With binary-encounter-Bethe (BEB) theory on G0W0 levels//ωB97X-D3(BJ), we obtain for gaseous TaCl4(OAc) (name: (acetato)tetrachlorotantalum) (remark: not checked against measurements) an electron-impact ionization rate coefficient (Maxwellian electrons, kT = 2 eV) of 3.8e-16 m³/s, an electron-impact ionization rate coefficient (Maxwellian electrons, kT = 3 eV) of 3.9e-15 m³/s, an electron-impact ionization rate coefficient (Maxwellian electrons, kT = 5 eV) of 2.9e-14 m³/s and an electron-impact ionization rate coefficient (Maxwellian electrons, kT = 10 eV) of 1.6e-13 m³/s.

Calculations on gaseous NiO (name: nickel monoxide) with binary-encounter-Bethe (BEB) theory on Hartree-Fock orbitals with an ωB97M-V threshold (remark: not checked against measurements; its ionization threshold is unsure) yield an electron-impact ionization rate coefficient (Maxwellian electrons, kT = 2 eV) of 2.4e-16 m³/s, an electron-impact ionization rate coefficient (Maxwellian electrons, kT = 3 eV) of 1.6e-15 m³/s, an electron-impact ionization rate coefficient (Maxwellian electrons, kT = 5 eV) of 9e-15 m³/s and an electron-impact ionization rate coefficient (Maxwellian electrons, kT = 10 eV) of 4e-14 m³/s.